DFT results

With HSE06@PBE, we obtain for the rhombohedral RbLaO2(11-20) surface (space group #166) (5.6 Å film) a computed bandgap of 2.68 eV.

Experiment gives CdO (Fm-3m) a mean surface energy of 0.5 J/m² (rough surface enthalpy from heat of dissolution of powder, heat of solution calorimetry). With DFT-PBE, we obtain for the cubic cadmium(II) oxide(110) surface (space group #216) (3.5 Å film) (remark: doubtful: it includes the strain energy of another functional's geometry) a surface energy σ of 0.67 J/m².

With DFT (LDA), we obtain for P_Al^{0} in zinc blende aluminium phosphide (space group #216) (54-atom cell, P-rich) (remark: doubtful: it includes the strain energy of another functional's geometry) a formation energy E_f of 1.61 eV.

Calculations on an atomically thin sheet of trigonal SnSSe (space group #156) (2 layers) with PBE+D3(BJ) yield an energy of cleavage of 0.35 J/m².